| Compound | Space group | Case | Theory | Change of the cell's net moment with one As atom added [μB] |
|---|---|---|---|---|
| Hf3C2O | No. 12 | As_i | r2SCAN | 0.00 |